| Compound | Symmetry | System | Functional | Depth of the P K edge's first peak under the conduction band by the Bethe-Salpeter equation [eV] | Linear dichroism of the P K edge [Mb] |
|---|---|---|---|---|---|
| (BF3)(PF3) | P213 | element: P | BSE on r2SCAN | 7.2 | 0.00 |